Computed values

formula & space group & system & method & remark & result \\
\hline
hexagonal tantalum nitride & P$\bar{6}$m2 & suspended (0001)-oriented film, 1.01 nm in thickness,, 7 atomic layers, Ta-terminated on both sides, T = 300 K, transport along [11$\bar{2}$0] & r²SCAN & not checked against measurements; magnetic here, unlike the bulk, perhaps spuriously; functionals differ widely on its moments; another spin state competes & ballistic conductance per width (Fermi level shifted by -0.2 eV) 9.01 G₀/nm; ballistic conductance per width (Fermi level shifted by -0.1 eV) 7.59 G₀/nm; ballistic conductance per width (Fermi level shifted by +0.1 eV) 5.74 G₀/nm; ballistic conductance per width (Fermi level shifted by +0.2 eV) 5.06 G₀/nm \\
bare, unpassivated (110) RuAl & - & surface Ru atom (bonded to 6 Al and 4 Ru, and to F of the adsorbate; 0.1 Å above the adsorbate-free surface's top heavy atom; one of 3 alike) beside reacted WF6 (split into F4W (on Al and Ru) and 2 × F (on Al and Ru)), θ = 1.00 nm⁻² & RPBE ΔSCF on r2SCAN+rVV10 geometries & its lab check passed, but had no case like this; its calibration, in a metal, may not carry over; other products may be lower & core-level Ru 3d5/2 binding energy (from the Fermi level, calibrated to one measured line) 278.65 eV \\
amorphous Al$_2$O$_3$ surface with OH at an areal density of 7.2 nm⁻² & - & surface Al atom (bonded to 5 O; 1.9 Å below the adsorbate-free surface's top heavy atom) beside intact adsorbed CF2, θ = 0.90 nm⁻² & r2SCAN ΔSCF on r2SCAN+rVV10 geometries & its lab check passed, but had no case like this; one small patch, and a learned potential made the glass; the surface is metastable, as it has a lower form; its calibration, in a metal, may not carry over; at best metastable, as a reacted form is lower; a bond of the surface opens & core-level Al 2p3/2 binding energy (from the vacuum level of the adsorbate-free surface, calibrated to one measured line) 79.70 eV \\
amorphous InGaZnO$_4$ surface with OH at an areal density of 6.9 nm⁻² & - & adsorbed product of the step O-H* + O-ZnEt* → (O)2Zn* + C2H6 (earlier: ZnEt2 binds at O-H and loses Et as C2H6), θ = 0.86 nm⁻² & r2SCAN on r2SCAN+rVV10 geometries & one small patch, and a learned potential made the glass; the surface is metastable, as it has a lower form; the product may have lower forms & shift of the vacuum level by the adsorbate (relative to the adsorbate-free surface) 0.17 eV \\
face-centered cubic gold & - & substitutional Re impurity (Re$_{\mathrm{Au}}$) & GGA-PBEsol & this method missed its lab check & change in formation energy at a hydrostatic volume change of -1.5% -35 meV; change in formation energy at a hydrostatic volume change of +1.5% 33 meV; change in formation energy at +2% biaxial strain in the (111) plane 0 meV; change in formation energy at -1% strain under uniaxial stress along [100] -4 meV; change in formation energy at +1% strain under uniaxial stress along [100] -2 meV \\
gas-phase dissociation SiEtCl3 → SiEtCl2 + Cl & - & - & ωB97M-V//ωB97X-D3(BJ) & not checked against measurements & bond dissociation energy at 0 K 4.88 eV \\
transfer of the acetylacetonate ligand from adsorbed Al(acac)Cl to the Al/Rh-terminated RhAl(110) surface to give adsorbed AlCl & - & acac: acetylacetonate & r2SCAN+rVV10//rev-vdW-DF2 & the same calculation in rev-vdW-DF2 missed its lab check; no saddle was found on the path & energy of the proposed path's top above the adsorbed reactant 1.17 eV \\
amorphous Si$_3$N$_4$ with 4.3 NH$_2$ and 4.3 NH per 100 Å² of surface & - & (2,4-dimethylpentadienyl)(ethylcyclopentadienyl)ruthenium adsorbed on a full inhibitor layer of acetic acid (bound by AcOH + NH2* → C2H3O2* + NH3; 4.3 per nm²), 1.16 nm² periodic slab model & rev-vdW-DF2//r2SCAN+rVV10 & not checked against measurements; one patch of a glass that a learned potential made; the slab has a lower form & molecular adsorption energy (negative if bound) -0.85 eV \\
Mg interstitial in hydrogenated amorphous silicon (a-Si:H, 10 at.% H) & - & cell average, taking the minimum-energy configuration from each cell & PBEsol on r2SCAN geometries & not checked against measurements; a learned potential made the glass & transition level above valence band (+2/0) 0.11 eV \\
a-SiO$_2$ slab with 4.1 surface OH per nm² & - & reaction O-H* + HfI4 → O-HfI3* + HI at a full inhibitor layer of butylphosphonic acid (bound by BuPO3H2 + OH* → PC4H10O3* + H2O; 3.4 per nm²), less one molecule per cell,, surface cell area 1.45 nm², p = 10 Pa & transition-state theory on r2SCAN+rVV10 & not checked against measurements; an unconfirmed saddle; one patch of a glass that a learned potential made; the separated products may be too high; the slab has a lower form; with estimated vibrations & log10 of the net rate per site in s⁻¹, ignoring competing reactions (150 °C) -4.8; log10 of the net rate per site in s⁻¹, ignoring competing reactions (250 °C) -1.3; log10 of the net rate per site in s⁻¹, ignoring competing reactions (350 °C) 1.0 \\
Ni_3 cluster on TiN(111) with O at 100% of the next-layer N sites & - & lowest-energy structure found, unreacted with the surface & RPBE & the same calculation in r2SCAN+rVV10 missed its lab check; an idealized termination & binding energy per atom against isolated adatoms (positive if bound) 0.43 eV; energy per atom relative to the bulk metal 1.79 eV; binding energy per atom against free atoms (positive if bound) 2.34 eV \\
bcc tungsten & - & substitutional Cr impurity (Cr$_{\mathrm{W}}$) & GGA-PBEsol & this method missed its lab check & relaxation volume -3.8 Å³; slope of the formation energy with tensile biaxial strain in the (110) plane 90 meV/%; slope of the formation energy with tensile strain under uniaxial stress along [100] 34 meV/% \\
cubic indium(III) oxide & - & Cr on the In site (Cr$_{\mathrm{In}}$), 6-fold O-coordinated In site, mean distance 2.19 Å, total magnetic moment 1 μB for q = +2 and 2 μB for q = +1 & r²SCAN & the host also self-traps holes; such barriers missed their lab check, and real ones can be far lower & classical capture barrier from the configuration-coordinate curves (hole capture at charge +1) 0.08 eV \\
tetragonal BaPd$_2$As$_2$ & I4/mmm & geometry optimized at the r²SCAN level & LAK + Boltzmann transport with a constant mean free path & the same calculation in r2SCAN missed its lab check; so anisotropic that a polycrystal's value can lie far from the mean & apparent carrier density from the size of the mean Hall coefficient at 295 K 12.1 ×10²² cm⁻³; Hall mobility at 295 K per nm of mean free path 0.273 cm²/(V s) \\
otherwise H-covered Si(110) & - & band of the symmetric Si-Cl stretch of Cl bonded to Si (mixed with the Si-Si stretch of Si bonded to three Cl and Si; one mode per cell) at the reacting site after the step SiHCl3(g) → SiCl3* + H* (at two bonded surface atoms (bare Si and bare Si)), 1.3 nm² cell & r2SCAN+rVV10 & the product may have lower forms & mean length of the stretching bonds 2.053 Å; Cartesian force constant between the bond's two atoms (along the bond) 14.2 eV/Å²; share of the named motion in the band 52 % \\
zinc-blende BP & F-43m & interstitial As & r²SCAN & the spin is unsure; a lower state may be missing & unpaired electrons (charge +1) 0.0; unpaired electrons (charge 0) 1; unpaired electrons (charge -1) 0.0; local moment on the As atom (charge 0, in its PAW sphere) 0.08 μB \\
gas-phase reaction Sb(OiPr)3 → Sb(OH)(OiPr)2 + propene & - & - & ωB97M(2)//PBE0-D3(BJ) & not checked against measurements & activation enthalpy at 298 K (one step) 242.1 kJ/mol \\
non-crystalline In-Ga oxide of metal composition In:Ga = 1:5 & - & In atom (bonded to 6 O; 2.50 Å from the defect) at interstitial H (charge -1; as a hydroxyl; nearest metals Ga at 2.5 Å, In at 2.5 Å, Ga at 2.5 Å, Ga at 2.8 Å and In at 2.9 Å) & r²SCAN & such values missed their lab check, which had only other elements; a learned potential made the glass; metals trap two of the electrons, and in HSE06 such forms are almost never as stable as charge +1 & quadrupole coupling C_Q of ¹¹⁵In -405 MHz; field-gradient asymmetry η 0.18 \\
single Pt adatom on monolayer h-BN & - & not reacted with the substrate & r2SCAN+rVV10 & this method missed its lab check & binding energy against the free atom (positive if bound) 1.71 eV \\
conversion of H$_2$O and Si(GeH$_3$)$_3$(OSiH$_3$) to Si(OH)(GeH$_3$)$_2$(OSiH$_3$) and GeH$_4$ in an aqueous medium & - & non-ionized species at 1 mol·L⁻¹ in pure water, solvent not modeled explicitly & DLPNO-CCSD(T)/CBS//B3LYP-D4 plus ωB97M-V/SMD solvation & checked against only a few measurements & Gibbs energy of reaction at 25 °C -79.5 kJ/mol \\
gaseous RuF3 & - & name: ruthenium trifluoride & B2GP-PLYP-D3(BJ)//ωB97X-D3(BJ) & - & electronic energy of the doublet relative to the quartet 0.46 eV \\
bond-breaking step that turns adsorbed Al(C$_2$H$_5$)F into adsorbed Al(C$_2$H$_5$) plus fluorine adatom on Al/Ir-terminated IrAl(110) & - & - & r2SCAN+rVV10//rev-vdW-DF2 & this method puts whole depositions too far uphill & reaction energy (each species adsorbed separately) 0.95 eV \\
isolated neutral Sc–La atom pair & - & lowest-energy state found, with respect to the isolated atoms & scalar-relativistic LDA & not checked against measurements & interaction energy (0.3 Å apart) 7537.0 eV; interaction energy (0.35 Å apart) 5085.7 eV; interaction energy (0.4 Å apart) 3581.3 eV; interaction energy (0.45 Å apart) 2606.0 eV; interaction energy (0.5 Å apart) 1907.7 eV; interaction energy (0.6 Å apart) 1042.6 eV \\
monoclinic HfO2 & P21/c & Pd on Hf's site, net spin 1 μB at charge -1 and 0 μB at charge -2, in a metastable form at charge -1 & r²SCAN & a lower electronic state was found; the host also self-traps holes; such energies were too low in their lab check & vertical emission energy if radiative (hole capture at charge -2) 0.57 eV; vertical photoionization energy (hole release from charge -1) 3.14 eV \\